DFT results

Within r2SCAN+rVV10, KHSO₅·H₂O (space group C2/c, #15) is found to have a D_calc of 2.25 g/cm3, an E_hull (compound itself excluded from the hull) of 96 meV/atom and an atomization energy per atom of 3.84 eV/atom.
Within r2SCAN, Li2GeAs2 (space group C2/c) is found to have a ΔEf of -0.4 eV/atom.
Ga₃TiSc₅ (space group P6₃22, #182) was studied in PBE, where its magnetization M equals 0.2 μB/atom.
Fe₃Li₅O₈ (space group P2/m, #10) was studied in PBE+U, where its calculated band gap Eg equals 0.6 eV.
Within r2SCAN+U, Fe₁₁NaO₁₆ (space group Cm, #8) is found to have a magnetization M of 0.5 μB/atom.
Within PBE, RhPd2Pt6 (space group Immm) is found to have a ΔEf of 0.0 eV/atom.
LiSi₂B (space group P4₂/ncm, #138) was studied in PBE, where its ΔEf equals -0.1 eV/atom.
ReLaCs₂O₆ (space group Fm3̄m, #225) was studied in PBE, where its magnetization M equals 0.0 μB/atom.